r²SCAN+rVV10 gives a surface Ru atom (bonded to 9 Ru, and to C of the adsorbate; 1.1 Å below the adsorbate-free surface's top heavy atom) beside reacted GaEt3 (split into C4H10Ga (on Ru) and C2H5 (on Ru)) on Ru(0001)-(2×2) with 0.25 ML of O in hcp sites (coverage 0.99 per nm²) (remark: other products may be lower) a shortest bond length Ru-Ru of 2.59 Å, a longest bond length Ru-Ru of 2.71 Å and a bond length Ru-C (to the adsorbate) of 2.16 Å.